Simulation summary

## bare W(110), ordered monolayer of the carboxylic acid C13H10O2 (R-COOH → RCOO* + ½ H2, R = biphenyl-4-yl), 3.54 molecules per nm², 1 per cell
BEEF-vdW on rev-vdW-DF2 geometries results
remark: not checked against measurements
work function of the bare surface: 5.05 eV

## bare Cu(111), ordered monolayer of the phosphonic acid C4H11O3P (R-PO(OH)2 → RPO3* + H2, R = butyl), 5.21 molecules per nm², 2 per cell
rev-vdW-DF2 results
remark: not checked against measurements
work function of the bare surface: 5.07 eV